HSEsol gives a vacancy of Al next to interstitial H in alpha-Al2O3 (R-3c) (in its lowest form at each charge) (remark: the supercell may bias an open shell's anisotropy; not checked against measurements) a lowest principal value of the elastic dipole (positive if it expands the crystal) (charge -1, Fermi level at the valence band top) of 2.8 eV, a middle principal value of the elastic dipole (positive if it expands the crystal) (charge -1, Fermi level at the valence band top) of 5.8 eV and a highest principal value of the elastic dipole (positive if it expands the crystal) (charge -1, Fermi level at the valence band top) of 7.9 eV.